Simulation summary

## free-standing (111) slab of monoclinic (P21/c) ZrO2 with 6 cation layers, bare, doped with 1 Ge for Zr per 49 Å² cell, dopants in the outermost cation layer
r2SCAN+rVV10 results
remark: this method missed its lab check; includes a lasting rearrangement of the host
segregation energy from the film's middle (negative if favorable): -0.728 eV per Ge

## amorphous Ga-Zn mixed oxide with a molar Ga-to-Zn ratio of 1:2, O atom (bonded to 1 Ga and 3 Zn; 3.11 Å from the defect) at an O vacancy holding one H (charge -1; as H on metal; the missing O was bonded to 4 Zn; nearest metals Zn at 1.8 Å, Zn at 1.8 Å, Zn at 2.0 Å, Zn at 2.2 Å and Ga at 3.1 Å)
r2SCAN results
remark: not checked against measurements; a learned potential made the glass; it may ionize in a larger cell; metals trap two of the electrons, and in HSE06 such forms are almost never as stable as charge +1; without the cell's charged background, about 0.2 eV higher per unit of positive charge; with the core hole its sign may differ
initial-state O 1s binding-energy shift (relative to its element's mean in the defect-free film): 0.02 eV
initial-state O 1s binding-energy shift (relative to the same atom without the defect): -0.29 eV

## BN in F-43m, C on N's site next to a vacancy of N, charge +1, spin 1/2, about Cs symmetry, nucleus: B with 4 N at 1.55 to 1.60 Å, 2.41 Å from the atom with the most spin
HSE06 results
remark: in a test radical the isotropic part was over 25% off the all-electron value
isotropic ¹¹B hyperfine coupling a: 5.54 MHz
axial ¹¹B hyperfine coupling b (A∥ = a + 2b): 0.90 MHz

## a free-standing (111) film of 5 cation layers cut from cubic (Fm-3m) HfO2, with 1 HF taken up on each face per 44 Å² cell
r2SCAN on r2SCAN+rVV10 geometries results
remark: not checked against measurements; the film left that phase as it relaxed, and what it became depends on the search; the bare film was held to its symmetry
energy change from the bare film (per HF taken up, negative if favorable): -2.675 eV

## amorphous InGaZnO4 (cooled at 3 K/ps), O atom (bonded to 2 In and 2 Zn; to 3 In and 1 Zn without the defect; 2.64 Å from the defect) at interstitial H (charge +1; as a hydroxyl; nearest metals Ga at 2.4 Å, Zn at 2.5 Å, In at 2.9 Å, Zn at 3.0 Å and Ga at 3.3 Å)
HSE06 on r2SCAN geometries results
remark: such values missed their lab check; a learned potential made the glass
quadrupole coupling C_Q of ¹⁷O: 3.34 MHz

## aqueous conversion of [Ti(C5H7O2)2(H2O)2]²⁺ (octahedral, singlet, ligand bound by 4 carbonyl O) to [Ti(C5H7O2)(C5H8O2)(OH)(H2O)]²⁺ (octahedral, singlet, ligand bound by 4 carbonyl O, protonated at C), balanced by liquid water; ligand, in any protonation state: acetylacetonate
ωB97M-V/SMD//B3LYP-D4 with no outer waters results
remark: not checked against measurements
standard Gibbs energy change at 25 °C: -6.5 kJ/mol

## B1 MgO, C substituting for O (C_O)
HSE06 results
remark: an unsure finite-size correction; the carriers may be the host's own; a charge may not be stable; the host's gap may be too narrow
transition level above valence band (+6/+4): 0.36 eV

## cubic Sc2O3, F-N pair (F_O–N_O), charge 0, atom: F with 4 Sc at 2.15 to 2.33 Å and 4 O at 2.71 to 2.76 Å, part of the defect
HSE06 ΔSCF on r2SCAN geometries results
remark: such values missed their lab check, which had only other elements
core-level F 1s binding-energy shift (relative to F on O's site at charge +1): -0.43 eV

## 4H-SiC in P63mc, #186, Ru substituting for Si (Ru_Si), 4H polytype, hexagonal (h) Si site, charge +1, 1 unpaired electron
HSE06 (partly with r2SCAN force constants) + T-matrix results
remark: not checked against measurements; the defect's scattering is probably a little low; a charged defect's resonance can depend on the cell's size; leaves out scattering by the defect's spin or reorientation; rough, as its electronic state depends on the k-points; the force constants are rough
lowest resonant phonon-scattering frequency (sharp or broad, from the scattering phase shifts): 4.3 THz

## CH3OH* dissociation into CH3* and OH* on O-precovered Rh(111) (11.9 O/nm²), 1.01 nm² cell
optB88-vdW//rev-vdW-DF2 results
remark: not checked against measurements
reaction energy (each species adsorbed separately): 1.03 eV

## aqueous cleavage of the Si-O bond of Si-OH at a corner of the cage Si4O6, whose other corners bear H (a cluster model of SiO2) by HF2⁻, 3 further explicit waters, etchant at 1 mol/L, associative path
ωB97M-V/SMD//B3LYP-D4 results
remark: this method missed its lab check
Gibbs energy barrier at 25 °C (largest rise from the reactants or any minimum reached first): 29.2 kJ/mol
log10 of the Eyring rate per bond in s⁻¹ (25 °C, 1 mol/L of etchant): 7.7

## H at the coincidence interface of Cu(111) with N-terminated wurtzite AlN(000-1), one solute atom per 0.72 nm², matched at 13:9 surface cells, rotated by 13.9°, AlN strained by -2.2% and -2.2%
r2SCAN results
remark: not checked against measurements; an idealized interface, with no sites tried inside the AlN; the cell's two interfaces act on each other across the thin layer; the fracture surfaces are metastable; the conductor would break within itself first
free-surface segregation energy from an interstitial site in bulk Cu (negative if bound) (solute on the Cu fracture surface): -0.71 eV

## Sb2Te3, knocked-on antimony atom, tetradymite structure, bonded to 6 Te, 140-atom cell at 0 K, at r2SCAN+rVV10's lattice, kicked along [-0.07 1 -0.93 -0.04], 44° from pointing at a bonded neighbour, on a line that passes 2.0 Å from the Sb atom 3.8 Å ahead, one trajectory after a recoil of 9.95 eV
r2SCAN molecular dynamics results
distance of the struck atom from its site (at 79.49 fs): 2.39 Å
distance of the struck atom from its site (at 114.15 fs): 3.03 Å
distance of the struck atom from its site (at 173.26 fs): 3.21 Å
distance of the struck atom from its site (at 255.76 fs): 3.38 Å
distance of the struck atom from its site (at 383.26 fs): 3.22 Å
distance of the struck atom from its site (at 578.26 fs): 2.43 Å

## Si–Si bond scission by HF2⁻ in water for the silicon model cluster Si(SiH3)F2–SiH3, no further explicit waters, etchant at 1 mol/L, associative path
ωB97M-V/SMD//B3LYP-D4 results
remark: this method missed its lab check; with so few waters the separated reactants lie too high, so the etchant seems too reactive
Gibbs energy of the reactant complex relative to the separated reactants (25 °C): 20.0 kJ/mol
Gibbs energy of the intermediate relative to the separated reactants (adduct, 25 °C): -18.1 kJ/mol
Gibbs energy of the second transition state relative to the separated reactants (Si-Si breaks and H transfer, 25 °C): 43.0 kJ/mol
Gibbs energy of the product complex relative to the separated reactants (25 °C): -163.6 kJ/mol

## glassy In2O3, In atom (bonded to 6 O at 2.14 to 2.29 Å), defect-free, quenched sample 6
LAK on r2SCAN geometries results
remark: such values missed their lab check, which had only other elements; a learned potential made the glass
quadrupole coupling C_Q of ¹¹⁵In: 123 MHz

## the reaction Al(hfac)Cl2* → Al(hfac)Cl* + Cl* on Al/Cu-terminated θ-CuAl2(101), hfac: hexafluoroacetylacetonate
r2SCAN+rVV10//rev-vdW-DF2 results
remark: this method puts whole depositions too far uphill; the surface itself rearranges
reaction energy (each species adsorbed separately): -0.73 eV

## elementary step MoO2Br* + * → MoOBr* + O* on Mo5Si3(110) with Si termination
optB88-vdW//rev-vdW-DF2 results
remark: the same calculation in rev-vdW-DF2 missed its lab check; the barrier may be far too high, as the top wasn't joined to the reactant; no saddle, as the path falls straight to the products
energy of the proposed path's top above the adsorbed reactant: 0.41 eV

## clean wurtzite ZnO(10-10), C atom (in C9H17N2Zr; bonded to 3 H and N; one of 4 alike) of the adsorbed product of the step ZrCp(NMe2)3 → Zr(C5H5)(NMe2)2* + NMe2*, coverage 0.75 per nm²
PBEsol ΔSCF on r2SCAN+rVV10 geometries results
remark: not checked against measurements; the product may have lower forms
core-level C 1s binding-energy shift (relative to C bonded to 3 H and N in gaseous ZrCp(NMe2)3): -0.15 eV

## Ga3AlP4 in P-43m, #215, Cd substituting for Ga (Cd_Ga), an ordered alloy, with the pure elements as reservoirs
r2SCAN with HSE06 band edges results
remark: not checked against measurements
formation energy with Fermi level in mid gap: 1.08 eV
most stable charge with Fermi level in mid gap: -1 e

## the reaction MoO2F2* → MoOF2* + O* on Mo(110) precovered with 14.3 Al per nm², 1.12 nm² cell
optB88-vdW//rev-vdW-DF2 results
remark: the same calculation in rev-vdW-DF2 missed its lab check on clean surfaces' barriers
energy of the transition state relative to the gas-phase reactant: -3.09 eV

## hydroxylated (101) face of α-cristobalite SiO2 with 4.9 OH nm⁻² present as single silanols, band of the B-O stretch of OH bonded to B and Hf (mixed with the Si-O stretch of O bonded to B and Si; one mode per cell) at the reacting site after the step B-O-H* + HfCl4 → B-O-HfCl3* + HCl (earlier: BCl3 binds at O-H and loses Cl as HCl, then H2O replaces the grafted group's Cl with OH, releasing HCl (twice)), 1.6 nm² cell
PBEsol results
remark: such values missed their lab check in r2SCAN+rVV10; the product may have lower forms
harmonic wavenumber: 766 cm-1

## reaction Al(CH3CH(CH2)CH3)3* + Ni(tmeda)Cl2* → Al(CH3CH(CH2)CH3)3Cl* + Ni(tmeda)Cl* on Al-terminated Ni2Al3(10-11), tmeda: tetramethylethylenediamine
r2SCAN+rVV10//rev-vdW-DF2 results
remark: this method puts whole depositions too far uphill
reaction energy (each species adsorbed separately): -0.40 eV

## the product complex of the gas-phase protolysis PtH3F3 + H2 → PtH4F2 + HF, triplet
ωB97X-D3(BJ) results
total Hirshfeld charge on the first reactant's atoms: -0.16 e
net spin population on the first reactant's atoms: 1.75

## beta-Ga2O3, Mn substituting for Ga (Mn_Ga), octahedral Ga site, neutral, 4 unpaired electrons, 1e20 defects/cm³
PBEsol (partly with r2SCAN force constants) + T-matrix and Boltzmann transport results
remark: the same calculation in r2SCAN missed its lab check; leaves out scattering by the defect's spin or reorientation
mean phonon-defect scattering rate (1.5 THz): 1.5 ns⁻¹
mean phonon-defect scattering rate (2 THz): 5.4 ns⁻¹
mean phonon-defect scattering rate (3 THz): 12 ns⁻¹
mean phonon-defect scattering rate (4 THz): 18 ns⁻¹
mean phonon-defect scattering rate (6 THz): 22 ns⁻¹